Simulation summary

| Formula | Space group | Case | Functional | Remark | Result | observed |
|---|---|---|---|---|---|---|
| tetragonal Pb4SnS4Se | I4mm, no. 107 | (100) surface plane, 4.3 Å film | PBE | - | electron affinity 3.19 eV | - |
| rhombohedral bismuth ferrite | R3c, no. 161 | - | LDA | not the ground state | magnetic moment per atom 0.83 μB/atom | BiFeO3 (perovskite): saturation moment per atom 0.01 μB (in a saturating field, 5 K, weak ferromagnetism of canted antiferromagnet, epitaxial film, SQUID magnetometry) |
| Mg5Pb | P-62m | (10-10) surface, 4.8 Å film | PBEsol | - | workfunction 3.57 eV | - |
| monoclinic LaYNb2O8 | C2, no. 5 | - | PBE | doubtful: it includes the strain energy of another functional's geometry | formation energy per atom -3.19 eV/atom | - |
| tetragonal PdF4 (palladium tetrafluoride) | I41md, no. 109 | (110) surface plane, 9.3 Å film | SevenNet-0 (machine-learned potential) | - | surface energy 0.32 J m-2 | - |
| rhombohedral PdAu | R-3m, no. 166 | - | PBEsol | doubtful | near-Fermi-level density of states (DOS, window half-width ≈ 0.4 eV) 0.656 states/eV per atom | - |
| trigonal ordered AlAs0.5Sb0.5 | P3m1, no. 156 | (11-20) surface plane, 4.2 Å film | PBE | - | ⟨d_NN⟩ 2.480 Å; film thickness measured between the outermost atomic centers 2.909 Å; closest atom–atom distance 2.424 Å | - |
| monoclinic Te5Se | C2, no. 5 | Sb-on-Se substitution (Sb(Se)), 1 in 6 | r2SCAN | - | a 13.98 Å; length of lattice vector b 4.638 Å; length of lattice vector c 7.870 Å; average distance from the dopant site to its 2 nearest neighbors 2.862 Å; relative change in mean atomic volume -0.938 % | - |
| SnGeS2Te2 | - | sheet | PBEsol | - | near-Fermi-level density of states (DOS, window half-width ≈ 0.4 eV) 0.466 states/eV per atom | - |
| monoclinic Fe3Co3PdPt2Ni3 | Pm, no. 6 | - | r2SCAN | - | magnetic moment per atom 1.44 μB/atom | - |
| trigonal Hf3SnSe8 | P-3m1, no. 164 | neutral Hf vacancy (V(Hf)), 36-atom cell | PBE+D3(BJ) | - | average outward relaxation of the first-neighbor shell around the defect -0.053 Å; maximum atomic displacement in the host lattice 0.274 Å | - |
| AlB2-type manganese diboride | - | neutral B vacancy (V(B)), 24-atom cell | PBE | - | near-Fermi-level density of states (DOS, window half-width ≈ 0.4 eV) 0.335 states/eV per atom; net spin magnetization integrated over the cell 0.001 μ_B; maximum local spin moment 2.211 μ_B | - |
| SnC2Si2 | Cm | - | r2SCAN | - | near-Fermi-level density of states (DOS, window half-width ≈ 0.4 eV) 0.209 states/eV per atom | - |
| rhombohedral Hf5SiN8 | R-3m, no. 166 | - | PBEsol | - | electron band mass 0.33 m_e | - |
| hexagonal ordered Hf0.5Zr0.5N | P-6m2, no. 187 | C-on-N substitution (C(N)), 25% C | PBE | - | a 3.195 Å; length of lattice vector c 5.500 Å; average distance from the dopant site to its 6 nearest neighbors 2.284 Å; relative change in mean atomic volume 2.025 % | - |
| rhombohedral In2Ga5P7 | R3m, no. 160 | - | GFN1-xTB (tight binding) | - | VRH shear modulus G 35.53 GPa; E_VRH 91.36 GPa; C11 121.9 GPa; C12 46.05 GPa; C13 41.16 GPa; C33 139.4 GPa | - |
| BaSrHfZrO6 | Pmmm | - | PBEsol | doubtful: the cell and its end members may not have kept one structure | energy of mixing ΔE_mix (reference states: BaSrHf2O6 and BaSrZr2O6, both in space group P4/mmm) -0.131 meV atom⁻¹ | - |
| hexagonal InS (indium monosulfide) | P63/mmc, no. 194 | nanosheet, 3 layers | PBE+D3(BJ) | - | VBM depth below vacuum 6.00 eV | - |
| Sr2HfZrS6 | I4/m | - | LDA | - | volume per atom 22.3 Å³/atom | - |
| WMoSe4 | Pmma | sheet, 2 layers | LDA | - | electron affinity 4.18 eV | - |
| γ-CuI | F-43m | (110) surface, 10.5 Å film | HSE03 | - | electron affinity 2.73 eV | CuI (F-43m): electron affinity 3 eV |
| trigonal ordered CuIn0.5Ga0.5O2 | P-3m1, no. 164 | Hg-on-Ga substitution (Hg(Ga)), 1 in 4 | PBE | doubtful: it includes the strain energy of another functional's geometry | substitution energy E_sub 4.12 eV | - |
| trigonal HfZrCN | P3m1, no. 156 | - | r2SCAN | - | near-Fermi-level density of states (DOS, window half-width ≈ 0.4 eV) 0.289 states/eV per atom | - |
| tetragonal RuFe2Ni3 | P4/mmm, no. 123 | (110) surface plane, 3.5 Å film | PBEsol | - | magnetic moment per atom 1.24 μB/atom | - |
| orthorhombic ordered InP0.25As0.75 | Pmm2, no. 25 | S-on-As substitution (S(As)) (site 1 of 2), 1 in 12 | PET-OMAD-S (machine-learned potential) | - | substitution energy E_sub -0.60 eV | - |
| orthorhombic ordered Ge0.5Si0.5O2 | Cmmm, no. 65 | - | optB88-vdW | - | calculated largest gap near E_F 2.670 eV; calculated gap between the highest occupied and lowest unoccupied levels 2.670 eV | - |
| rhombohedral Sc3BIn | R-3m, no. 166 | N-on-B substitution (N(B)), 1 in 7 | LDA | doubtful: it includes the strain energy of another functional's geometry | substitution energy E_sub -5.36 eV | - |
| B32 LiCd | - | (111) surface plane, 15.3 Å film | rSCAN | doubtful: it includes the strain energy of another functional's geometry | surface energy 1.14 J m-2 | - |
| FeB-type TiSi | Pnma | (010) surface, 7.3 Å film | PBEsol | - | surface energy 2.19 J m-2 | - |
| TlSe-type indium monotelluride | - | (101) surface plane, 11.0 Å film | LDA | - | electron affinity 4.50 eV | - |
| orthorhombic ordered NiAs0.75Sb0.25 | Pmm2, no. 25 | - | SevenNet-l3i5 (machine-learned potential) | - | volume per atom 15.3 Å³/atom | - |
| TaNbAl6 | C2/m | Zn substituting for Al (next to 8 Al, 1 Nb and 3 Ta), 1 in 18 | PBEsol | - | near-Fermi-level density of states (DOS, window half-width ≈ 0.4 eV) 0.211 states/eV per atom | - |